Simulation summary

## amorphous SiO2 with 4.1 F per nm², ligand transfer F* + SiHCl(CH3)2 → Cl* + SiHF(CH3)2, which hands Cl to a top Si atom (originally bonded to 3 O and 1 F), 1.45 nm² cell
ωB97M-V//r²SCAN+rVV10 results
remark: r2SCAN+rVV10 missed its lab check on barriers; one patch of a glass that a learned potential made
activation barrier relative to the adsorbed state: 1.82 eV
E_TS relative to the separated reactants: 1.31 eV
barrier for the reverse step, starting from the adsorbed products: 1.54 eV
effective barrier including desorption, defined as the largest rise from any state to a later state: 1.82 eV

## Si(111) with one H bonded to every outermost Si atom, etch step (*Si)GeCl3 + HF(g) → *SiH + GeCl3F(g) (HF breaking the last Ge-Si back bond), surface unit cell of 1.15 nm²
r²SCAN+rVV10 results
remark: this method missed its lab check on barriers
activation barrier relative to the adsorbed state: 2.27 eV
E_TS relative to the separated reactants: 2.00 eV
barrier for the reverse step, starting from the adsorbed products: 2.01 eV